compound  case  functional  remark  segregation energy from the same sort of site in bulk CuAl2 (negative if bound) (most stable site) [eV]
Mg substituting for Cu at the (211) twin boundary of θ-CuAl2  1.36 solute atoms per nm²  r²SCAN  not checked against measurements; may include another fault beside the boundary; a lower, rearranged form isn't counted  -0.71